Simulation summary

With r²SCAN, we obtain for Be2ZnSe3 (Cc) (remark: without LO-TO splitting) an ω_max(Γ) of 524 cm^-1.
With HSE06, we obtain for ScPd₅Sb (P4/mmm, #123) (remark: without LO-TO splitting) an ω_max(Γ) of 227 cm^-1.
Calculations on Ca2MgPAs (Cmc21) (+2.4% biaxial strain in the (010) plane) with PBEsol (remark: without LO-TO splitting) yield an ω_max(Γ) of 335 cm^-1.
With HSE06, we obtain for C49 HfSi₂ (Cmcm, #63) (remark: without LO-TO splitting) an ω_max(Γ) of 451 cm^-1.
Calculations on 1T-NbSe₂ (P3̄m1, #164) (shear strain of +5.4% between the [112̄0] and [0001] directions) with rVV10 (remark: without LO-TO splitting) yield an ω_max(Γ) of 289 cm^-1.
With HSE06, we obtain for Rh₃Ag₂Sb (P3̄m1, #164) (remark: without LO-TO splitting) an ω_max(Γ) of 217 cm^-1.
Calculations on HfVSi2O7 (C2) with PBEsol (remark: without LO-TO splitting) yield an ω_max(Γ) of 1168 cm^-1.
With r2SCAN+rVV10, we obtain for PbBi₂S₄ (R3̄m, #166) (keeping the CaBi₂S₄ lattice) (remark: without LO-TO splitting) an ω_max(Γ) of 269 cm^-1.